Computed values

1. monoclinic C₇H₄N₄S in P2₁/c: r2SCAN+rVV10 mean C Bader volume 10.4 Å^3, mean H Bader volume 5.1 Å^3, mean N Bader volume 15.3 Å^3, mean S Bader volume 23.6 Å^3
2. tetragonal La₅PtZn₄ in P4/mmm: DFT-r2SCAN mean La Bader volume 24.7 Å^3, mean Pt Bader volume 29.8 Å^3, mean Zn Bader volume 26.9 Å^3
3. PtZnBi in F-43m: DFT-r2SCAN mean Pt Bader volume 24.4 Å^3, mean Zn Bader volume 15.1 Å^3, mean Bi Bader volume 24.7 Å^3
4. CaMg2Ag2Sn2 in R-3m: DFT-r2SCAN mean Ca Bader volume 16.0 Å^3, mean Mg Bader volume 6.9 Å^3, mean Ag Bader volume 27.2 Å^3, mean Sn Bader volume 38.7 Å^3